First-principles data

An In atom (bonded to 6 O; 3.46 Å from the defect) at interstitial H (charge -1; as H on metal; nearest metals Zn at 1.6 Å, In at 2.1 Å, Zn at 2.8 Å, In at 3.0 Å and Ga at 3.3 Å) in amorphous InGaZnO₄ was studied in r2SCAN (remark: such values missed their lab check, which had only other elements; a learned potential made the glass; usually not the lowest form at this charge; the sign means little, as η is near 1), where its ¹¹⁵In quadrupolar coupling constant C_Q equals 199 MHz and its quadrupole asymmetry parameter η equals 0.98.